* Al2In3Sb2As3 (space group R3m): HSE calculated min. direct gap 0.228 eV
* MgIn2P2 (space group R-3m): r²SCAN (remark: without LO-TO splitting) maximum zone-center phonon frequency (no LO-TO splitting) 289 cm⁻¹
* Y4GaInP6 (space group Cm): AM05 calculated band gap 0.00 eV
* InHf2C MAX phase, pressure: 12 GPa: GGA-PBEsol atomic volume 16.0 A^3/atom
* HgB2C8N8 (space group P-3m1): rVV10 (remark: without LO-TO splitting) maximum zone-center phonon frequency (no LO-TO splitting) 2264 cm⁻¹
* Cd2PbS3 (space group Imm2): HISS calculated band gap 2.68 eV
* InGaS2Se (space group Cm), +0.75% biaxial strain in the (001) plane: MACE-MPA-0 (machine-learned potential) lowest optical phonon frequency at Γ (imaginary shown as negative) 26.45 cm⁻¹
* calcite-type SrCO3 (space group R-3c): SCAN+rVV10 E_form -2.50 eV per atom; vs experiment: SrCO3 (strontianite, Pnma): formation enthalpy -291.4 kcal/mol
* IrLaGe (space group I4_1md): GGA-PBEsol resistivity ρ at 300 K 115.9 uOhm cm
* InLuSb2O8 (space group Cm): r²SCAN calculated band gap 2.27 eV
* GaZn2Sc3 (space group P-3m1): GGA-PBEsol resistivity ρ at 300 K 29.8 uOhm cm
* Ti3Pt2CoAl3 (space group P-62m): GGA-PBEsol calculated band gap 0.00 eV
* In3SbS2 (space group Immm), pressure: 0.5 GPa: SevenNet-0 (machine-learned potential) (remark: doubtful: it relaxed to a cell whose proportions differ from the given one's by over 8%; without LO-TO splitting) maximum zone-center phonon frequency (no LO-TO splitting) 198 cm⁻¹
* Sn2Ni2PbO7 (space group I4/mmm), in the BaNi2Sn2O7 lattice: SevenNet-0 (machine-learned potential) (remark: without LO-TO splitting) maximum zone-center phonon frequency (no LO-TO splitting) 675 cm⁻¹
* Al3GaSb2Bi2 (space group Fmm2): MS0 (remark: doubtful) CBM effective mass 0.10 m_0
* Pb5SSe3Te (space group I4mm): LDA E_form -0.50 eV per atom